Simulation summary

Calculations on the elementary step TiF4* + SiI3* → TiF3* + SiFI3* on Si-terminated C54-TiSi2(111) with harmonic transition-state theory on RPBE//rev-vdW-DF2 (remark: DFT didn't follow the whole path; further bonds break past the saddle) yield a log10 of the forward rate constant in s⁻¹ (200 °C, per site at unit coverages) of -4.9, a log10 of the forward rate constant in s⁻¹ (300 °C, per site at unit coverages) of -2.0, a log10 of the forward rate constant in s⁻¹ (400 °C, per site at unit coverages) of 0.0 and a log10 of the backward rate constant in s⁻¹ (300 °C, per site at unit coverages) of 5.4. With harmonic transition-state theory on RPBE//rev-vdW-DF2, we obtain for the reaction Ir(Me-amd)(CO)* → Ir(CO)* + Me-amd* on Si-terminated IrSi(011) (axes b < a < c) (Me-amd: N,N'-dimethylacetamidinate) a log10 of the forward rate constant in s⁻¹ (200 °C) of 5.4, a log10 of the forward rate constant in s⁻¹ (300 °C) of 6.5, a log10 of the forward rate constant in s⁻¹ (400 °C) of 7.4 and a log10 of the backward rate constant in s⁻¹ (300 °C, per site at unit coverages) of 4.3. With harmonic transition-state theory on RPBE//rev-vdW-DF2, we obtain for the reaction CHCHCHCHCHCHCCH* → CHCHCHCHCHCHCC* + H* on Cu(111) a log10 of the forward rate constant in s⁻¹ (200 °C) of -0.1, a log10 of the forward rate constant in s⁻¹ (300 °C) of 2.3, a log10 of the forward rate constant in s⁻¹ (400 °C) of 4.0 and a log10 of the backward rate constant in s⁻¹ (300 °C, per site at unit coverages) of 4.9. Calculations on the reaction Ru(CH2CHCHCH2)* + O* → Ru* + CH2CHCHCH2O* on Ru(10-15) with harmonic transition-state theory on RPBE//rev-vdW-DF2 (remark: an earlier saddle may be higher) yield a log10 of the forward rate constant in s⁻¹ (200 °C, per site at unit coverages) of -14.9, a log10 of the forward rate constant in s⁻¹ (300 °C, per site at unit coverages) of -10.1, a log10 of the forward rate constant in s⁻¹ (400 °C, per site at unit coverages) of -6.7 and a log10 of the backward rate constant in s⁻¹ (300 °C, per site at unit coverages) of -1.3. Calculations on Al(CH3)F2* dissociation into AlF2* and CH3* on Rh(211) with harmonic transition-state theory on optB88-vdW//rev-vdW-DF2 (remark: the same calculation in rev-vdW-DF2 missed its lab check on barriers) yield a log10 of the forward rate constant in s⁻¹ (200 °C) of 12.4, a log10 of the forward rate constant in s⁻¹ (300 °C) of 12.4, a log10 of the forward rate constant in s⁻¹ (400 °C) of 12.4, a log10 of the backward rate constant in s⁻¹ (300 °C, per site at unit coverages) of 7.8 and a log10 of the reaction probability per collision from the gas (300 °C) of 0.0. Calculations on scission of surface-bound Al(C2H5)Br into surface-bound AlBr and C2H5 on the Al/Sc termination of Al3Sc(111) with harmonic transition-state theory on r2SCAN+rVV10//rev-vdW-DF2 (remark: the same calculation in rev-vdW-DF2 missed its lab check on barriers) yield a log10 of the forward rate constant in s⁻¹ (200 °C) of 0.9, a log10 of the forward rate constant in s⁻¹ (300 °C) of 2.7, a log10 of the forward rate constant in s⁻¹ (400 °C) of 4.1 and a log10 of the backward rate constant in s⁻¹ (300 °C, per site at unit coverages) of 5.0. Calculations on CH3OH* → CH2OH* + H* on Ir(111) precovered with 13.6 F/nm² (1.03 nm² cell) with harmonic transition-state theory on RPBE//rev-vdW-DF2 yield a log10 of the forward rate constant in s⁻¹ (200 °C) of 3.1, a log10 of the forward rate constant in s⁻¹ (300 °C) of 4.7, a log10 of the forward rate constant in s⁻¹ (400 °C) of 5.9 and a log10 of the backward rate constant in s⁻¹ (300 °C, per site at unit coverages) of 8.2. Calculations on the reaction CH3CH2C(O)CCHCCHCH* → CH3CH2C(O)CCHC* + C2H2* on Mo(110) with harmonic transition-state theory on rev-vdW-DF2 (remark: this method missed its lab check on barriers; the barrier may be too low, as DFT didn't follow the whole path) yield a log10 of the forward rate constant in s⁻¹ (200 °C) of 7.1, a log10 of the forward rate constant in s⁻¹ (300 °C) of 8.2, a log10 of the forward rate constant in s⁻¹ (400 °C) of 8.9 and a log10 of the backward rate constant in s⁻¹ (300 °C, per site at unit coverages) of 2.6. With harmonic transition-state theory on rev-vdW-DF2, we obtain for the elementary step Ti(N(CH3)2)2Cl2* + Al(CH3)2* → Ti(N(CH3)2)2Cl* + Al(CH3)2Cl* over the Al-terminated (110) surface of γ-TiAl (remark: this method missed its lab check on barriers) a log10 of the forward rate constant in s⁻¹ (200 °C, per site at unit coverages) of 6.1, a log10 of the forward rate constant in s⁻¹ (300 °C, per site at unit coverages) of 7.1, a log10 of the forward rate constant in s⁻¹ (400 °C, per site at unit coverages) of 7.7 and a log10 of the backward rate constant in s⁻¹ (300 °C, per site at unit coverages) of 5.2. Calculations on CH3C(O)CHC(CH2)O* dissociation to CH3CCHC(CH2)O* + O* on the NiSi(111) surface exposing both Ni and Si with harmonic transition-state theory on optB88-vdW//rev-vdW-DF2 (remark: the same calculation in rev-vdW-DF2 missed its lab check on barriers; the barrier may be far too high, as the path may not begin at the reactant's lowest pose) yield a log10 of the forward rate constant in s⁻¹ (200 °C) of 5.7, a log10 of the forward rate constant in s⁻¹ (300 °C) of 7.0, a log10 of the forward rate constant in s⁻¹ (400 °C) of 8.0 and a log10 of the backward rate constant in s⁻¹ (300 °C, per site at unit coverages) of 0.5. With harmonic transition-state theory on r2SCAN+rVV10//rev-vdW-DF2, we obtain for the reaction SiHF3* → SiHF2* + F* on Si-terminated NiSi2(111) (remark: the same calculation in rev-vdW-DF2 missed its lab check on barriers) a log10 of the forward rate constant in s⁻¹ (200 °C) of 0.3, a log10 of the forward rate constant in s⁻¹ (300 °C) of 2.2, a log10 of the forward rate constant in s⁻¹ (400 °C) of 3.6, a log10 of the backward rate constant in s⁻¹ (300 °C, per site at unit coverages) of -2.2 and a log10 of the reaction probability per collision from the gas (300 °C) of -11.2. With harmonic transition-state theory on r2SCAN+rVV10//rev-vdW-DF2, we obtain for Al(CH2CHCH2)I2* dissociation to Al(CH2CHCH2)I* + I* on the RhAl(110) surface exposing both Al and Rh (remark: the same calculation in rev-vdW-DF2 missed its lab check on barriers) a log10 of the forward rate constant in s⁻¹ (200 °C) of 12.6, a log10 of the forward rate constant in s⁻¹ (300 °C) of 12.5, a log10 of the forward rate constant in s⁻¹ (400 °C) of 12.5, a log10 of the backward rate constant in s⁻¹ (300 °C, per site at unit coverages) of 11.4 and a log10 of the reaction probability per collision from the gas (300 °C) of 0.0. With harmonic transition-state theory on optB88-vdW//rev-vdW-DF2, we obtain for the dissociation step *CCCC → *CCC + *C on the Si-terminated (10-12) facet of NbSi2 (remark: the same calculation in rev-vdW-DF2 missed its lab check on barriers; the surface itself rearranges) a log10 of the forward rate constant in s⁻¹ (200 °C) of -1.8, a log10 of the forward rate constant in s⁻¹ (300 °C) of 0.9 and a log10 of the forward rate constant in s⁻¹ (400 °C) of 2.8. Calculations on the reaction Ti(CH3CH(CH3)O)3N* → Ti(CH3CH(CH3)O)2N* + CH3CH(CH3)O* on N/Ti-terminated TiN(100) with harmonic transition-state theory on optB88-vdW//rev-vdW-DF2 (remark: the same calculation in rev-vdW-DF2 missed its lab check on barriers) yield a log10 of the forward rate constant in s⁻¹ (200 °C) of 1.1, a log10 of the forward rate constant in s⁻¹ (300 °C) of 3.2, a log10 of the forward rate constant in s⁻¹ (400 °C) of 4.6 and a log10 of the backward rate constant in s⁻¹ (300 °C, per site at unit coverages) of 8.6. Calculations on the elementary step MoO2I2* + * → MoO2I* + I* on tetragonal MoSi2(112) with Si termination with harmonic transition-state theory on r2SCAN+rVV10//rev-vdW-DF2 (remark: the same calculation in rev-vdW-DF2 missed its lab check on barriers; the surface itself rearranges; the barrier may be too low, as DFT didn't follow the whole path) yield a log10 of the forward rate constant in s⁻¹ (200 °C) of 10.3, a log10 of the forward rate constant in s⁻¹ (300 °C) of 10.7, a log10 of the forward rate constant in s⁻¹ (400 °C) of 11.0 and a log10 of the backward rate constant in s⁻¹ (300 °C, per site at unit coverages) of 1.4. Calculations on the reaction Al(C2H5)2(Cp)* → Al(C2H5)(Cp)* + C2H5* on Al-terminated θ-CuAl2(001) with harmonic transition-state theory on rev-vdW-DF2 (remark: this method missed its lab check on barriers) yield a log10 of the forward rate constant in s⁻¹ (200 °C) of 10.2, a log10 of the forward rate constant in s⁻¹ (300 °C) of 10.7, a log10 of the forward rate constant in s⁻¹ (400 °C) of 11.1 and a log10 of the reaction probability per collision from the gas (300 °C) of -0.1. Calculations on the surface reaction SiHN(CH3)2_ads → N(CH3)2_ads + SiH_ads on tetragonal WSi2(112), Si termination with harmonic transition-state theory on rev-vdW-DF2 (remark: this method missed its lab check on barriers; the surface itself rearranges) yield a log10 of the forward rate constant in s⁻¹ (200 °C) of 12.4, a log10 of the forward rate constant in s⁻¹ (300 °C) of 12.5 and a log10 of the forward rate constant in s⁻¹ (400 °C) of 12.6. Calculations on COH* dissociation to CO* + H* on the NiAl(110) surface exposing both Al and Ni with harmonic transition-state theory on r2SCAN+rVV10//rev-vdW-DF2 (remark: the same calculation in rev-vdW-DF2 missed its lab check on barriers) yield a log10 of the forward rate constant in s⁻¹ (200 °C) of 4.1, a log10 of the forward rate constant in s⁻¹ (300 °C) of 5.6, a log10 of the forward rate constant in s⁻¹ (400 °C) of 6.6 and a log10 of the backward rate constant in s⁻¹ (300 °C, per site at unit coverages) of -6.4. With harmonic transition-state theory on rev-vdW-DF2, we obtain for the reaction Ti(N(CH3)2)2* → Ti(N(CH3)2)* + N(CH3)2* on Al-terminated Al3Ti(110) (remark: this method missed its lab check on barriers) a log10 of the forward rate constant in s⁻¹ (200 °C) of 2.2, a log10 of the forward rate constant in s⁻¹ (300 °C) of 4.1 and a log10 of the forward rate constant in s⁻¹ (400 °C) of 5.3. With harmonic transition-state theory on r2SCAN+rVV10//rev-vdW-DF2, we obtain for SiF(a) → F(a) + Si(a) on the Mo5Si3(110) surface terminated by Si (remark: the same calculation in rev-vdW-DF2 missed its lab check on barriers; the saddle has no imaginary mode on a rigid slab) a log10 of the forward rate constant in s⁻¹ (200 °C) of -1.2, a log10 of the forward rate constant in s⁻¹ (300 °C) of 1.2, a log10 of the forward rate constant in s⁻¹ (400 °C) of 2.9 and a log10 of the backward rate constant in s⁻¹ (300 °C, per site at unit coverages) of 5.7. Calculations on CNH(a) → NH(a) + C(a) on the tungsten (110) surface with harmonic transition-state theory on r2SCAN+rVV10//rev-vdW-DF2 (remark: the same calculation in rev-vdW-DF2 missed its lab check on barriers) yield a log10 of the forward rate constant in s⁻¹ (200 °C) of 2.8, a log10 of the forward rate constant in s⁻¹ (300 °C) of 4.6, a log10 of the forward rate constant in s⁻¹ (400 °C) of 5.9 and a log10 of the backward rate constant in s⁻¹ (300 °C, per site at unit coverages) of -7.5. With harmonic transition-state theory on optB88-vdW//rev-vdW-DF2, we obtain for Al–Cl bond cleavage in Al(CH3CH(CH2)CH3)3Cl* to give Al(CH3CH(CH2)CH3)3* and Cl* on the Al-terminated (110) surface of Al3Ta (remark: the same calculation in rev-vdW-DF2 missed its lab check on barriers) a log10 of the forward rate constant in s⁻¹ (200 °C) of 8.1, a log10 of the forward rate constant in s⁻¹ (300 °C) of 9.0, a log10 of the forward rate constant in s⁻¹ (400 °C) of 9.7 and a log10 of the backward rate constant in s⁻¹ (300 °C, per site at unit coverages) of 11.9. Calculations on the dissociation of Ta(NH3)I3* into Ta(NH3)I2* and I* on N-terminated ε-TaN(10-11) with harmonic transition-state theory on RPBE//rev-vdW-DF2 (remark: the saddle has no imaginary mode on a rigid slab) yield a log10 of the forward rate constant in s⁻¹ (200 °C) of 12.1, a log10 of the forward rate constant in s⁻¹ (300 °C) of 12.2, a log10 of the forward rate constant in s⁻¹ (400 °C) of 12.2 and a log10 of the backward rate constant in s⁻¹ (300 °C, per site at unit coverages) of 4.1. With harmonic transition-state theory on rev-vdW-DF2, we obtain for the elementary step CH3CHCHC(CH3)O* + * → CH3CCHC(CH3)O* + H* on CoSi2(111) with Si termination (remark: this method missed its lab check on barriers) a log10 of the forward rate constant in s⁻¹ (200 °C) of 8.6, a log10 of the forward rate constant in s⁻¹ (300 °C) of 9.5, a log10 of the forward rate constant in s⁻¹ (400 °C) of 10.1, a log10 of the backward rate constant in s⁻¹ (300 °C, per site at unit coverages) of 10.5 and a log10 of the reaction probability per collision from the gas (300 °C) of 0.0. Calculations on scission of surface-bound Hf(HBr)(NH2)Br into surface-bound Hf(NH2)Br and HBr on the Hf/N termination of HfN(100) with harmonic transition-state theory on rev-vdW-DF2 (remark: this method missed its lab check on barriers; the program warned about an electronic state; freeing the products takes more than this barrier; only an estimate, as no saddle converged; a reactant or product has no intact minimum) yield a log10 of the forward rate constant in s⁻¹ (200 °C) of 11.3, a log10 of the forward rate constant in s⁻¹ (300 °C) of 11.5 and a log10 of the forward rate constant in s⁻¹ (400 °C) of 11.7. Calculations on scission of surface-bound CH2CCCHCHCHCC into surface-bound CH2CCCHCHCH and C2 on the Al/Ir termination of IrAl(110) with harmonic transition-state theory on rev-vdW-DF2 (remark: this method missed its lab check on barriers) yield a log10 of the forward rate constant in s⁻¹ (200 °C) of 0.3, a log10 of the forward rate constant in s⁻¹ (300 °C) of 2.4, a log10 of the forward rate constant in s⁻¹ (400 °C) of 4.0 and a log10 of the backward rate constant in s⁻¹ (300 °C, per site at unit coverages) of 3.6. With harmonic transition-state theory on optB88-vdW//rev-vdW-DF2, we obtain for the reaction CH3NHCH2C* → CH3NHCHC* + H* on Ni(111) (remark: the same calculation in rev-vdW-DF2 missed its lab check on barriers) a log10 of the forward rate constant in s⁻¹ (200 °C) of 6.3, a log10 of the forward rate constant in s⁻¹ (300 °C) of 7.5, a log10 of the forward rate constant in s⁻¹ (400 °C) of 8.3 and a log10 of the backward rate constant in s⁻¹ (300 °C, per site at unit coverages) of 5.6. Calculations on the elementary step Mo(CO)6* + * → Mo(CO)5* + CO* on Si-terminated Mo3Si(110) with harmonic transition-state theory on optB88-vdW//rev-vdW-DF2 (remark: the same calculation in rev-vdW-DF2 missed its lab check on barriers) yield a log10 of the forward rate constant in s⁻¹ (200 °C) of 4.1, a log10 of the forward rate constant in s⁻¹ (300 °C) of 5.4, a log10 of the forward rate constant in s⁻¹ (400 °C) of 6.4 and a log10 of the reaction probability per collision from the gas (300 °C) of -6.9. Calculations on the reaction cyclo[CCHCHCHCH]* → CHCHCHCCH* on Si-terminated MnP-type RhSi(011) (axes b < a < c) with harmonic transition-state theory on r2SCAN+rVV10//rev-vdW-DF2 (remark: the same calculation in rev-vdW-DF2 missed its lab check on barriers) yield a log10 of the forward rate constant in s⁻¹ (200 °C) of -2.2, a log10 of the forward rate constant in s⁻¹ (300 °C) of 0.5, a log10 of the forward rate constant in s⁻¹ (400 °C) of 2.3 and a log10 of the backward rate constant in s⁻¹ (300 °C) of 5.9. Calculations on the reaction RuO4* → RuO3* + O* on Al-terminated RuAl(100) precovered with 2.8 CH3CH(CH2)CH3 per nm² (1.07 nm² cell) with harmonic transition-state theory on r2SCAN+rVV10//rev-vdW-DF2 (remark: the same calculation in rev-vdW-DF2 missed its lab check on clean surfaces' barriers; the surface itself rearranges; the layer rearranges into a higher form than its reference, and a lower one may exist; the barrier may be too high, as the path starts above the reactants' lowest state; no saddle, and the path may rise further; may be too fast, as any rise to the separated fragments isn't counted) yield a log10 of the forward rate constant in s⁻¹ (200 °C) of 6.4, a log10 of the forward rate constant in s⁻¹ (300 °C) of 7.6 and a log10 of the forward rate constant in s⁻¹ (400 °C) of 8.4. With harmonic transition-state theory on rev-vdW-DF2, we obtain for the reaction cyclo[CCHCHCHCHCH]* → cyclo[CCCHCHCHCH]* + H* on Mo/N-terminated β-Mo2N(001) (remark: this method missed its lab check on barriers) a log10 of the forward rate constant in s⁻¹ (200 °C) of 9.8, a log10 of the forward rate constant in s⁻¹ (300 °C) of 10.5, a log10 of the forward rate constant in s⁻¹ (400 °C) of 10.9 and a log10 of the backward rate constant in s⁻¹ (300 °C, per site at unit coverages) of 8.1. With harmonic transition-state theory on RPBE//rev-vdW-DF2, we obtain for the reaction CH3* → CH2* + H* on Si-terminated HfSi(210) (axes b < c < a) a log10 of the forward rate constant in s⁻¹ (200 °C) of 5.0, a log10 of the forward rate constant in s⁻¹ (300 °C) of 6.4, a log10 of the forward rate constant in s⁻¹ (400 °C) of 7.4 and a log10 of the backward rate constant in s⁻¹ (300 °C, per site at unit coverages) of 4.9.